## Tl4MnHfF12 (R-3m), at 6 GPa
LAK results
electron effective mass: 3.57 m0

## antimony pentachloride (SbCl5) (P6_3/mmc), at 0.5 GPa
PBEsol+D3(BJ) results
electron effective mass: 0.48 m0